Computed values

compound, system, method, remark, result
"W (110), bare", "reaction MoCl5 → MoCl4* + Cl* at a full inhibitor layer of acetic acid (bound by AcOH → C2H3O2* + ½ H2; 7.4 per nm²), 1.48 nm² supercell", rev-vdW-DF2//r2SCAN+rVV10, "not checked against measurements; from a constrained structure, not a true saddle; the inhibitors move aside, over an unknown barrier", "ETS relative to the separated reactants 2.79 eV; transition-state energy difference between the inhibited and uninhibited surfaces (inhibited − uninhibited, each at its best site) 8.92 eV"
"clean Si(001)-2×1, with one P atom just under the site", "reaction AsH3(g) → AsH2* + H* (dissociative adsorption) at the two atoms of one dimer (bare Si and bare Si), 2.36 nm² cell", HSE06-D3(BJ)//r2SCAN+rVV10, r2SCAN+rVV10 missed its lab check on barriers; a lower path may exist; its electronic state is in doubt, "ETS relative to separated reactants -0.62 eV; reverse barrier height Eb,rev 2.11 eV"
"amorphous SiO2 with a methylated surface, used as a model of SiOCH, having 2.8 Si-CH3 and 1.4 OH per square nanometer", "reaction O-[C4H12NSi]* + Ta(NMe2)5 → O-Ta(NMe2)4* + [C4H12NSi]NMe2 (Ta(NMe2)5 = pentakis(dimethylamido)tantalum) at a full inhibitor layer of bis(dimethylamino)dimethylsilane (bound by SiMe2(NMe2)2 + H* → SiC4H12N* + C2H7N; 0.7 per nm²), 1.45 nm² supercell", r2SCAN+rVV10, "not checked against measurements; a higher saddle may lie on the way; from a constrained structure, not a true saddle; one patch of a glass that a learned potential made; the slab may have a lower form", ETS relative to the separated reactants 2.32 eV; reaction barrier from the adsorbed state 3.06 eV
a-Al2O3 with a surface OH coverage of 7.2 per nm², "reaction [C4H12NSi]* + Mo(MeCp)(CO)2(NO) → [C4H12NSi]Mo(MeCp)(CO)(NO)* + CO (Mo(MeCp)(CO)2(NO) = dicarbonyl(methylcyclopentadienyl)(nitrosyl)molybdenum) at a full inhibitor layer of bis(dimethylamino)dimethylsilane (bound by SiMe2(NMe2)2 + H* → SiC4H12N* + C2H7N; 1.8 per nm²), 1.11 nm² supercell", ωB97M-V//r2SCAN+rVV10, not checked against measurements; an unconfirmed saddle; one patch of a glass that a learned potential made; the slab has a lower form, ETS relative to the separated reactants 1.18 eV; reaction barrier from the adsorbed state 1.89 eV
Cu2O(100) with 5.6 bridging OH per nm² (a model of copper's native oxide), "reaction O-H* + Ru(cymene)(chd) → O-Ru(cymene)(chd·H)* (Ru(cymene)(chd) = (1,3-cyclohexadiene)(p-cymene)ruthenium), 1.43 nm² cell", rev-vdW-DF2//r2SCAN+rVV10, r2SCAN+rVV10 missed its lab check on barriers; a lower path may exist, ETS relative to the separated reactants 0.32 eV
"Cu (111), bare", "reaction Ru(tmm)(CO)3 → Ru(tmm)(CO)2* + CO* (Ru(tmm)(CO)3 = tricarbonyl(trimethylenemethane)ruthenium) at a full inhibitor layer of trichloro(propyl)silane (bound by Si(nPr)Cl3 → SiC3H7Cl2* + Cl*; 2.0 per nm²), 1.48 nm² supercell", optB88-vdW//r2SCAN+rVV10, "not checked against measurements; a spectator ligand has slipped on or left its metal; the inhibitors move aside, over an unknown barrier", "ETS relative to the separated reactants 1.51 eV; reaction barrier from the adsorbed state 2.19 eV; transition-state energy difference between the inhibited and uninhibited surfaces (inhibited − uninhibited, each at its best site) 1.55 eV; E(adsorbed products) − E(separated reactants) 1.50 eV"
"a-SiCN:H (39 at.% H, Si36N22C28H54)", "reaction Si-H + H2O → Si-OH + H2 of one molecule with one Si-H bond, at one 1.48 Å bond picked for a low product, with the attacked Si bonded to 2 H, 1 N and 1 C, and the leaving H to 1 Si", r2SCAN on r2SCAN+rVV10 geometries, "barely checked against measurements; the glass is a bond-switching model; probably about 0.2 eV too low, to judge by coupled cluster on molecules", TS energy (relative to the isolated molecule and bare glass) 1.42 eV; transition-state energy above the molecule's lowest state beside the bond 1.67 eV
amorphous-phase ZrO2, "reaction Zr-O + H2 → Zr-H + H-O of one molecule with one Zr-O bond, a single typical 2.13 Å bond between the attacked Zr (bound to 6 O) and the leaving O (bound to 3 Zr, angles to the bond 110° and 143°)", r2SCAN+rVV10, "barely checked against measurements; a learned potential made the glass; other bonds change too; probably about 0.2 eV too low, to judge by coupled cluster on molecules; the search is unsure in glasses with a metal; the attacked bond doesn't fully break", TS energy (relative to the isolated molecule and bare glass) 2.17 eV; transition-state energy above the molecule's lowest state beside the bond 0.69 eV
"Mo (110), bare", "reaction Mo(CO)6 → Mo(CO)5* + CO* at a full inhibitor layer of isopropanol (bound by iPrOH → C3H7O* + ½ H2; 3.9 per nm²), less one molecule per cell,, 1.54 nm² supercell", rev-vdW-DF2//r2SCAN+rVV10, "not checked against measurements; from a constrained structure, not a true saddle; the inhibitors move aside, over an unknown barrier", "ETS relative to the separated reactants -4.31 eV; transition-state energy difference between the inhibited and uninhibited surfaces (inhibited − uninhibited, each at its best site) 0.31 eV"
"Ru (0001), bare", "reaction HfCp(NMe2)3 → Hf(C5H5)(NMe2)2* + NMe2* (HfCp(NMe2)3 = (cyclopentadienyl)tris(dimethylamido)hafnium) at a full inhibitor layer of butylphosphonic acid (bound by BuPO3H2 → PC4H10O3* + ½ H2; 5.7 per nm²), less one molecule per cell,, 1.57 nm² supercell", r2SCAN+rVV10, "not checked against measurements; a surface atom is drawn up, over an unknown barrier; from a constrained structure, not a true saddle; its electronic state is in doubt; the reference layer relaxed to a lower form", "ETS relative to the separated reactants 7.00 eV; reaction barrier from the adsorbed state 7.63 eV; transition-state energy difference between the inhibited and uninhibited surfaces (inhibited − uninhibited, each at its best site) 9.48 eV"
"TiN (100), bare", "reaction [C2H3O2]* + MoOCl4 → Cl* + [C2H3O2]MoOCl3* at a full inhibitor layer of acetic acid (bound by AcOH → C2H3O2* + ½ H2; 5.6 per nm²), 1.78 nm² supercell", r2SCAN+rVV10, not checked against measurements; an unconfirmed saddle, ETS relative to the separated reactants -0.05 eV
a-Si3N4 with 4.3 NH2/nm² and 4.3 NH/nm², "reaction NH2* + aniline → NHPh* + NH3, 1.16 nm² supercell", r2SCAN+rVV10, this method missed its lab check on barriers; its edge-sharing tetrahedra may be unusually reactive; one patch of a glass that a learned potential made; the slab has a lower form, ETS relative to the separated reactants 0.96 eV